First-principles data

wurtzite AlN with Mg on 16.7% of the cation sites and Zr on 16.7% of the cation sites, (0001) film at +2% biaxial strain, one quasi-random Al32Mg8Zr8N48 cell
functional: PBEsol
remark: not checked against measurements
static dielectric constant perpendicular to c at fixed strain: 10.31
static dielectric constant parallel to c at constant strain, ε∥^S: 15.61

calcium- and hafnium-codoped wurtzite AlN, with 12.5% and 12.5% of cation sites occupied, respectively, no applied stress, one SQS realization with cell contents Al36Ca6Hf6N48
functional: r2SCAN+rVV10
static dielectric constant perpendicular to c at fixed strain: 9.22
static dielectric constant parallel to c at constant strain, ε∥^S: 11.60

wurtzite GaN doped with 33.3% La on the cation sites, no applied stress, one SQS realization with cell contents Ga32La16N48
functional: HSE06
remark: not checked against measurements
static dielectric constant perpendicular to c at fixed strain: 15.66
static dielectric constant parallel to c at constant strain, ε∥^S: 19.13

wurtzite Al0.75Sc0.25N with Si on 6.25% of the cation sites and compensating vacancies on 2.08% of the cation sites, (0001) film at 0% biaxial strain, one quasi-random Al32Sc12Si3N48 cell
functional: r2SCAN
remark: not checked against measurements
static dielectric constant perpendicular to c at fixed strain: 9.29
static dielectric constant parallel to c at constant strain, ε∥^S: 12.25

wurtzite Ga0.75Sc0.25N with La on 4.17% of the cation sites, stress-free, one quasi-random Ga34Sc12La2N48 cell
functional: r2SCAN
remark: not checked against measurements
static dielectric constant perpendicular to c at fixed strain: 11.27
static dielectric constant parallel to c at constant strain, ε∥^S: 13.83

wurtzite AlN:Be (18.8% of cation sites) with compensating N vacancies (6.25% of N sites), no applied stress, one SQS realization with cell contents Al39Be9N45
functional: HSE06
static dielectric constant perpendicular to c at fixed strain: 7.64
static dielectric constant parallel to c at constant strain, ε∥^S: 8.98

wurtzite AlN doped with 41.7% Sc on the cation sites, (0001) layer biaxially strained by +2%, one Al28Sc20N48 quasirandom cell, no configurational averaging
functional: PBEsol
remark: not checked against measurements
static dielectric constant perpendicular to c at fixed strain: 10.65
static dielectric constant parallel to c at constant strain, ε∥^S: 20.60

calcium- and titanium-codoped wurtzite AlN, with 16.7% and 16.7% of cation sites occupied, respectively, (0001) layer biaxially strained by +1%, one Al32Ca8Ti8N48 quasirandom cell, no configurational averaging
functional: r2SCAN
remark: not checked against measurements
static dielectric constant perpendicular to c at fixed strain: 10.40
static dielectric constant parallel to c at constant strain, ε∥^S: 13.09

ZnO in the wurtzite structure, (0001) epitaxial film, in-plane biaxial strain +2%
functional: r2SCAN+rVV10
remark: not checked against measurements
static dielectric constant perpendicular to c at fixed strain: 9.11
static dielectric constant parallel to c at constant strain, ε∥^S: 10.07

cation-deficient wurtzite Al0.75Sc0.25N with 2.08% of cation sites vacant to compensate Hf on 6.25% of cation sites, no applied stress, one SQS realization with cell contents Al32Sc12Hf3N48
functional: PBEsol
static dielectric constant perpendicular to c at fixed strain: 10.02
static dielectric constant parallel to c at constant strain, ε∥^S: 16.12

lithium- and hafnium-codoped wurtzite AlN, with 12.5% and 25% of cation sites occupied, respectively, no applied stress, one SQS realization with cell contents Al30Hf12Li6N48
functional: PBEsol
static dielectric constant perpendicular to c at fixed strain: 9.88
static dielectric constant parallel to c at constant strain, ε∥^S: 18.11

wurtzite GaN with Mg on 33.3% of the cation sites and Ta on 16.7% of the cation sites, stress-free, one quasi-random Ga24Mg16Ta8N48 cell
functional: HSE06
remark: not checked against measurements
static dielectric constant perpendicular to c at fixed strain: 10.20
static dielectric constant parallel to c at constant strain, ε∥^S: 12.28